DFT results

ZGP (space group P-4m2), +3% biaxial strain in the (001) plane, other dimensions held by DFT (r2SCAN) -> strain energy per atom 20.05 meV atom⁻¹, mean biaxial stress (tension positive) 5.101 GPa
NiAs-type magnesium selenide (space group P6$_3$/mmc), +2% biaxial strain in the (0001) plane by LAK -> strain energy per atom 7.777 meV atom⁻¹, mean biaxial stress (tension positive) 2.936 GPa
Mg2STe (space group P3m1), +2.25% biaxial strain in the (0001) plane, other dimensions held by DFT (PBEsol) -> strain energy per atom 8.306 meV atom⁻¹, mean biaxial stress (tension positive) 2.057 GPa
β-YDS (space group C2/m), +1% biaxial strain in the (001) plane by MACE-MPA-0 (machine-learned potential) -> strain energy per atom 1.561 meV atom⁻¹, mean biaxial stress (tension positive) 1.856 GPa
BaBrClH (space group Pm), +0.5% biaxial strain in the (001) plane by WC -> strain energy per atom 0.390 meV atom⁻¹, mean biaxial stress (tension positive) 0.103 GPa
half-Heusler titanium cobalt antimonide, +1.6% biaxial strain in the (001) plane by DFT (LDA) -> strain energy per atom 7.533 meV atom⁻¹, mean biaxial stress (tension positive) 5.087 GPa
rutile stannic oxide (space group P4$_2$/mnm), +0.75% biaxial strain in the (100) plane by OFR2 -> strain energy per atom 1.098 meV atom⁻¹, mean biaxial stress (tension positive) 1.898 GPa
Al$_2$As$_4$In$_4$NSb (space group Pm), +1% uniaxial strain along [100] by hybrid DFT (HSE06) -> strain energy per atom 0.690 meV atom⁻¹, uniaxial stress (+ tensile, − compressive) 0.849 GPa
In$_2$N$_6$Sc$_3$Y (space group P3m1), +4.5% biaxial strain in the (10-10) plane by r2SCAN+D3(BJ)-ATM+SOC -> strain energy per atom 58.66 meV atom⁻¹, mean biaxial stress (tension positive) 15.62 GPa
Be$_2$Mg$_2$Se$_3$Te (space group R3m), -1% uniaxial strain along [1-100] by DFT (PBEsol) -> strain energy per atom 0.462 meV atom⁻¹, uniaxial stress (+ tensile, − compressive) -0.651 GPa
copper zinc tin sulfide (space group I-4), -1.2% biaxial strain in the (001) plane by PBEsol+D3(BJ) -> strain energy per atom 1.420 meV atom⁻¹, mean biaxial stress (tension positive) -1.006 GPa
calcium pyrovanadate (space group P-1), -1% biaxial strain in the (001) plane by DFT (PBEsol) -> strain energy per atom 1.387 meV atom⁻¹, mean biaxial stress (tension positive) -1.714 GPa
Ruddlesden-Popper dibarium stannate (space group I4/mmm), +0.5% uniaxial strain along [001] by rigid-ion Morse (force field) -> strain energy per atom 0.203 meV atom⁻¹, uniaxial stress (+ tensile, − compressive) 0.779 GPa
TiNiGe (space group Pnma), +2% uniaxial strain along [010] by MACE-MPA-0 (machine-learned potential) -> strain energy per atom 2.340 meV atom⁻¹, uniaxial stress (+ tensile, − compressive) 2.672 GPa
Mg$_2$S$_4$TeZn$_3$ (space group R3m), +1.5% biaxial strain in the (0001) plane by SevenNet-0 (machine-learned potential) -> strain energy per atom 3.282 meV atom⁻¹, mean biaxial stress (tension positive) 1.475 GPa
Sn3GeO8 (space group P-4m2), -2% biaxial strain in the (110) plane by DFT (r2SCAN) -> strain energy per atom 6.857 meV atom⁻¹, mean biaxial stress (tension positive) -4.319 GPa
CSi$_3$ (space group C2/m), -1.5% biaxial strain in the (001) plane by Tersoff (force field) -> strain energy per atom 4.662 meV atom⁻¹, mean biaxial stress (tension positive) -3.496 GPa
Al$_5$AsGaP$_5$ (space group Cm), +1% biaxial strain in the (001) plane by GFN1-xTB (tight binding) -> strain energy per atom 1.826 meV atom⁻¹, mean biaxial stress (tension positive) 1.322 GPa
NbN (space group I41md), +2.4% biaxial strain in the (001) plane, other dimensions held by DFT (PBEsol) -> strain energy per atom 31.51 meV atom⁻¹, mean biaxial stress (tension positive) 18.96 GPa
CdMgTe$_2$ (space group P-4m2), +2.4% biaxial strain in the (001) plane by DFT (PBEsol) -> strain energy per atom 4.226 meV atom⁻¹, mean biaxial stress (tension positive) 0.830 GPa
O$_4$TeZn (space group P2/c), +1.2% biaxial strain in the (010) plane by DFT (r2SCAN) -> strain energy per atom 2.728 meV atom⁻¹, mean biaxial stress (tension positive) 3.241 GPa
Cr3Si-type PtV$_3$, +1.6% biaxial strain in the (001) plane by MEAM (force field) -> strain energy per atom 6.710 meV atom⁻¹, mean biaxial stress (tension positive) 4.677 GPa
vacancy-ordered double perovskite rubidium hexabromostannate(IV), +2.25% biaxial strain in the (001) plane, other dimensions held by PET-MAD-S 1.6 (machine-learned potential) -> strain energy per atom 2.707 meV atom⁻¹, mean biaxial stress (tension positive) 0.523 GPa
MgS$_3$Zn$_2$ (space group P3m1), +1% biaxial strain in the (0001) plane, other dimensions held by DFT (PBEsol) -> strain energy per atom 1.480 meV atom⁻¹, mean biaxial stress (tension positive) 1.599 GPa
CdSe$_4$Zn$_3$ (space group P-4m2), +0.75% biaxial strain in the (110) plane by MS-PBEl -> strain energy per atom 1.119 meV atom⁻¹, mean biaxial stress (tension positive) 0.698 GPa
Cl$_4$La$_4$SSe$_3$ (space group Pm), +2.4% biaxial strain in the (001) plane by DFT (PBEsol) -> strain energy per atom 9.864 meV atom⁻¹, mean biaxial stress (tension positive) 2.651 GPa
monoclinic gallia, +1.2% biaxial strain in the (100) plane by DFT (r2SCAN) -> strain energy per atom 2.356 meV atom⁻¹, mean biaxial stress (tension positive) 2.976 GPa
BaSr2CaSe4 (space group Cmmm), -1.5% biaxial strain in the (010) plane by DFT (PBEsol) -> strain energy per atom 5.121 meV atom⁻¹, mean biaxial stress (tension positive) -1.910 GPa
LaTaO4 (space group Cmc21), +1% uniaxial strain along [010] by rev-vdW-DF2 -> strain energy per atom 0.525 meV atom⁻¹, uniaxial stress (+ tensile, − compressive) 1.240 GPa
NbSe$_4$Zr (space group I-4m2), -1.5% uniaxial strain along [001] by DFT (PBEsol) -> strain energy per atom 1.123 meV atom⁻¹, uniaxial stress (+ tensile, − compressive) -1.119 GPa
F$_5$InSn (space group Immm), +0.75% biaxial strain in the (001) plane by r2SCAN+SOC -> strain energy per atom 0.709 meV atom⁻¹, mean biaxial stress (tension positive) 0.722 GPa
Ge$_3$PbSi$_3$Sn (space group Pm), +1.6% biaxial strain in the (001) plane, other dimensions held by DFT (PBEsol) -> strain energy per atom 5.536 meV atom⁻¹, mean biaxial stress (tension positive) 2.109 GPa